- LuOF (P4/nmm): DD-r²SCANH with spin-orbit coupling computed band gap 7.80 eV
- PtFeRbF6 (F-43m): r²SCAN+U density 5.25 g/cm³, energy above competing phases 204 meV/atom
- WHfO5 (P4/nmm): HSE06 magnetic moment 0.00 μB/atom
- TiLaO2N (Pnma): PBE volume 12.4 Å³/atom
- PbTi2O6 (P-31m): r²SCANh volume 11.3 Å³/atom
- Cs2Co2PtSe4 (Fmmm): r²SCAN+rVV10 computed band gap 0.70 eV
- Hf2SiO6 (I-42m): PBE0 computed least direct gap 6.26 eV, density 7.94 g/cm³, energy above competing phases 260 meV/atom
- Be2NiSiS4 (Pmn21): PBE density 3.13 g/cm³, energy above competing phases 195 meV/atom, cohesive energy 4.26 eV/atom
- CuBaSF (P4/nmm): HSE06 computed band gap 2.82 eV [measured: band gap 3.2 eV (298 K, bulk sample, undoped)]
- inverse perovskite SnCa3N: r²SCAN+rVV10 largest atomic moment 0.20 μB, magnetisation 0.04 T, size of the spin polarisation at Fermi level 34 %, lead of parallel spins over the best other order 7 meV per magnetic atom
- CaLiNa7As (P4/nmm), treated as non-magnetic: PBE computed band gap 0.00 eV
- double perovskite Ba2NiMoO6 (Fm-3m): HSE06 computed least direct gap 3.74 eV